ZnO, As replacing O, charge +1, spin 1, about C1 symmetry, nucleus: O with 4 Zn at 1.92 to 1.99 Å, 3.31 Å from the atom with the most spin
functional: HSE06
¹⁷O principal hyperfine coupling constant (smallest in magnitude): -3.62 MHz
oxygen-17 hyperfine interaction tensor eigenvalue with the middle absolute value: -3.77 MHz
¹⁷O principal hyperfine coupling constant (largest in magnitude): -16.0 MHz
core-polarization contribution to the ¹⁷O isotropic hyperfine coupling constant: 3.35 MHz